DFT results

Crystal & Space group & Method & Remark & Formation energy referenced to the I4/mmm phases of ZrVGe and ZrCrGe [meV atom⁻¹] \\
\hline
Zr2VCrGe2 & Immm & DFT-LDA & doubtful: it includes the strain energy of another functional's geometry & 34.68 \\